Compound & Space group & System & Theory & Remark & Result \\
\hline
BaPt2Al2 & P4/nmm & (100) surface, 4.4 Å film & MS1 & - & vacuum work function 3.00 eV \\
RbCsTeCl4Br2 & I-4m2 & - & r2SCAN+SOC & - & ΔE_mix vs. I4/mmm Cs2TeCl4Br2 and I4/mmm Rb2TeCl4Br2 1.585 meV atom⁻¹ \\
YTi2Pd9 & P4/mmm & neutral Ti-on-Pd antisite (site 2 of 4), 24-atom cell, from the pure elements & PBEsol & - & defect formation energy 0.94 eV \\
TaBa2N3 & C2/c & - & HSE12s & - & theoretical smallest direct gap 3.045 eV \\
BiPbFr(100) & Imm2 & 10.3 Å film & HSE06 & - & theoretical smallest direct gap 1.365 eV \\
MoW2Se2Te4 & P3m1 & neutral tungsten monovacancy (V_W) (next to 6 Se), 36-atom cell & HSE06 & doubtful: the moment doesn't fit the electron count, so bands are partly filled on this k-mesh & theoretical ε(lowest unoccupied) − ε(highest occupied) 0.000 eV; M_tot per cell 1.5 μB; highest spin moment of any atom 0.173 μB \\
PdNb(110) & P4/mmm & 5.9 Å film & BLYP & - & mean density of states in a window of roughly ±0.2 eV centred on EF 0.921 states/eV per atom \\
InScS2(11-20) & P63/mmc & 3.7 Å film & HSE06 & - & mean distance to the closest neighbouring atom 2.572 angstrom; film thickness measured between the outermost atomic centers 2.413 angstrom; shortest nearest-neighbor distance 2.441 angstrom \\
ZnNb2Hf2 & I4/mmm & - & HSEsol & - & theoretical energy band gap 0.00 eV \\
CoTiSi & P31m & rhenium atom occupying a silicon lattice site (Re_Si) (next to 6 Co and 3 Ti), 1 in 9 & HSEsol+SOC & - & mean density of states in a window of roughly ±0.4 eV centred on EF 0.432 states/eV per atom \\
Ti8Ir2Ga & C2/m & (100) surface, 11.3 Å film & r2SCAN & - & vacuum work function 3.95 eV \\
ordered NaCl0.8Br0.2(010) & C2/m & 6.0 Å film & PBEsol & - & EA 2.04 eV \\